{"compound": "Co-Ag-Al compound CoAgAl2", "space_group": "I-4m2, #119", "method": "r2SCAN+rVV10", "D(E) averaged from about 0.2 eV below to about 0.2 eV above EF [states/eV per atom]": 0.369, "average band velocity magnitude at EF [10⁵ m/s]": 5.188}
{"compound": "Mg-Ti-Ga compound MgTi2Ga2", "space_group": "P4/mbm, #127", "system": "(100) face, 10.4 Å film", "method": "DFT (LDA)", "D(E) averaged from about 0.2 eV below to about 0.2 eV above EF [states/eV per atom]": 0.942}
{"compound": "TiAuAl", "space_group": "I4mm", "system": "(110) surface, 4.1 Å film", "method": "DFT-HSE06", "D(E) averaged from about 0.2 eV below to about 0.2 eV above EF [states/eV per atom]": 0.979}
{"compound": "YNiCuZn", "space_group": "R3m", "system": "(11-20) surface, 4.1 Å film", "method": "DFT-PBEsol", "D(E) averaged from about 0.2 eV below to about 0.2 eV above EF [states/eV per atom]": 0.527}
{"compound": "LaNiGa3", "space_group": "I-4m2", "system": "(100) surface, 6.3 Å film", "method": "DFT-r2SCAN", "remark": "doubtful", "D(E) averaged from about 0.2 eV below to about 0.2 eV above EF [states/eV per atom]": 0.557}
{"compound": "nickel zinc nitride Ni6Zn2N", "space_group": "Fm-3m, #225", "method": "DFT-HSE06", "D(E) averaged from about 0.2 eV below to about 0.2 eV above EF [states/eV per atom]": 0.494}
{"compound": "Sc-Ir-Zn compound Sc2Ir3Zn", "space_group": "P-3m1, #164", "method": "EV93", "D(E) averaged from about 0.2 eV below to about 0.2 eV above EF [states/eV per atom]": 0.319}
{"compound": "Sc3NiAl5", "space_group": "P-62m", "system": "(10-10) surface, 11.6 Å film", "method": "DFT (LDA)", "D(E) averaged from about 0.2 eV below to about 0.2 eV above EF [states/eV per atom]": 0.690}
{"compound": "Ru4CuAl5", "system": "(110) film, about 9 Å thick ({310} on the underlying cubic axes), with Ir for the outermost Ru", "method": "DFT-PBEsol", "D(E) averaged from about 0.2 eV below to about 0.2 eV above EF [states/eV per atom]": 0.594}
{"compound": "zirconium tantalum nitride Zr4TaN4", "space_group": "I4/m, #87", "method": "DFT-r2SCAN", "D(E) averaged from about 0.2 eV below to about 0.2 eV above EF [states/eV per atom]": 0.283}
{"compound": "Y2RhPd", "space_group": "Fm-3m", "method": "DFT (LDA)", "D(E) averaged from about 0.2 eV below to about 0.2 eV above EF [states/eV per atom]": 0.511, "average band velocity magnitude at EF [10⁵ m/s]": 6.667}
{"compound": "Sr-Ca compound Sr3Ca4", "space_group": "I4/mmm, #139", "system": "(001) face, 15.1 Å film", "method": "DFT-PBEsol", "D(E) averaged from about 0.2 eV below to about 0.2 eV above EF [states/eV per atom]": 1.598}
{"compound": "Ca-Co-Ni-Ga compound CaCoNi2Ga4", "space_group": "R-3m, #166", "system": "(11-20) face, 8.0 Å film", "method": "DFT-r2SCAN", "D(E) averaged from about 0.2 eV below to about 0.2 eV above EF [states/eV per atom]": 0.556}
{"compound": "Ti-Ir-Al compound TiIrAl2", "space_group": "I-4m2, #119", "method": "DFT-r2SCAN", "D(E) averaged from about 0.2 eV below to about 0.2 eV above EF [states/eV per atom]": 0.422, "average band velocity magnitude at EF [10⁵ m/s]": 4.784}
{"compound": "calcium yttrium oxide CaYO4", "space_group": "Cm, #8", "method": "DFT-PBEsol", "D(E) averaged from about 0.2 eV below to about 0.2 eV above EF [states/eV per atom]": 0.857, "Voigt–Reuss–Hill shear modulus [GPa]": 30.85, "Hill-averaged Young's modulus [GPa]": 82.77, "Voigt-Reuss-Hill Poisson ratio ν_VRH": 0.341, "longitudinal wave velocity of the polycrystalline aggregate [km/s]": 5.642, "transverse sound velocity vt of the polycrystalline aggregate [km/s]": 2.769}
{"compound": "Fe-Co-Pt-Ni compound Fe2Co2PtNi", "space_group": "P-3m1, #164", "system": "(11-20) face, 8.1 Å film", "method": "DFT-PBEsol", "D(E) averaged from about 0.2 eV below to about 0.2 eV above EF [states/eV per atom]": 0.805, "spin polarisation of the electronic states near the Fermi level [%]": -42.11, "maximum local spin moment [μB]": 2.887}
{"compound": "NiHfAs2", "space_group": "P4/nmm", "system": "(100) surface, 7.6 Å film", "method": "DFT-PBEsol", "D(E) averaged from about 0.2 eV below to about 0.2 eV above EF [states/eV per atom]": 0.746}
{"compound": "strontium calcium niobium oxide SrCaNb2O6", "space_group": "I-42m, #121", "system": "(100) face, 8.4 Å film", "method": "r2SCAN+rVV10", "D(E) averaged from about 0.2 eV below to about 0.2 eV above EF [states/eV per atom]": 0.408}
{"compound": "Pd2GeSi", "space_group": "P4mm, #99", "system": "(110) face, 14.5 Å film", "method": "DFT-HSE06", "D(E) averaged from about 0.2 eV below to about 0.2 eV above EF [states/eV per atom]": 0.189}
{"compound": "Ti-Ta-Mo-Ir compound TiTaMoIr", "system": "thin film exposing the (110) face, about 9 Å thick, with Co for the outermost Ir", "method": "DFT-r2SCAN", "D(E) averaged from about 0.2 eV below to about 0.2 eV above EF [states/eV per atom]": 0.690}
{"compound": "Ca-Au-In compound CaAuIn", "space_group": "Pnma, #62", "system": "(100) face, 10.9 Å film", "method": "DFT-HSE06", "D(E) averaged from about 0.2 eV below to about 0.2 eV above EF [states/eV per atom]": 0.443}
{"compound": "Au-Al compound Au2Al", "space_group": "Cmc21, #36", "system": "(110) face, 9.6 Å film", "method": "GAM", "D(E) averaged from about 0.2 eV below to about 0.2 eV above EF [states/eV per atom]": 0.279}
{"compound": "Nb-Mo-Co compound Nb2MoCo", "space_group": "Fm-3m, #225", "system": "(110) face, 8.8 Å film", "method": "rev-vdW-DF2", "D(E) averaged from about 0.2 eV below to about 0.2 eV above EF [states/eV per atom]": 0.945, "spin polarisation of the electronic states near the Fermi level [%]": 9.36, "maximum local spin moment [μB]": 0.933}
{"compound": "titanium gallium carbide Ti6GaC", "space_group": "R-3, #148", "system": "(11-20) face, 7.7 Å film", "method": "DFT-HSE06", "D(E) averaged from about 0.2 eV below to about 0.2 eV above EF [states/eV per atom]": 0.725}
{"compound": "Z-phase TaCrN", "space_group": "P4/nmm", "system": "(100) surface, 4.5 Å film", "method": "DFT-r2SCAN", "remark": "doubtful", "D(E) averaged from about 0.2 eV below to about 0.2 eV above EF [states/eV per atom]": 0.507, "spin polarisation of the electronic states near the Fermi level [%]": 36.70, "maximum local spin moment [μB]": 2.758}
{"compound": "CuAuSn", "space_group": "I4/mmm", "system": "(100) surface, 8.2 Å film", "method": "DFT (LDA)", "remark": "doubtful", "D(E) averaged from about 0.2 eV below to about 0.2 eV above EF [states/eV per atom]": 0.361}
{"compound": "AgSb2Te4", "space_group": "R-3m, #166", "system": "nanosheet, 2 layers", "method": "LDA (VWN)", "D(E) averaged from about 0.2 eV below to about 0.2 eV above EF [states/eV per atom]": 0.497}
{"compound": "Ca-Rh-Zn compound Ca2RhZn3", "space_group": "P63/mmc, #194", "system": "(10-10) face, 13.8 Å film", "method": "DFT (LDA)", "D(E) averaged from about 0.2 eV below to about 0.2 eV above EF [states/eV per atom]": 0.558}
{"compound": "Hf-Ir-Cu-Al compound HfIrCuAl", "space_group": "F-43m, #216", "system": "(110) face, 6.6 Å film", "method": "vdW-DF-cx", "remark": "doubtful", "D(E) averaged from about 0.2 eV below to about 0.2 eV above EF [states/eV per atom]": 0.566}
{"compound": "barium iridium tin germanide BaIrSnGe", "space_group": "P4/nmm, #129", "system": "(100) face, 6.3 Å film", "method": "DFT-r2SCAN", "remark": "doubtful", "D(E) averaged from about 0.2 eV below to about 0.2 eV above EF [states/eV per atom]": 0.493}
{"compound": "scandium tin nitride Sc2SnN", "system": "thin film exposing the (11-20) face, about 10 Å thick (on the ordered crystal's own axes), with Al for the outermost Sc", "method": "WC", "D(E) averaged from about 0.2 eV below to about 0.2 eV above EF [states/eV per atom]": 0.373}
{"compound": "IrPt2", "system": "(10-10) film, about 12 Å thick ({211} on the underlying cubic axes), with Ag for the outermost Pt", "method": "DFT-HSE06", "D(E) averaged from about 0.2 eV below to about 0.2 eV above EF [states/eV per atom]": 0.778}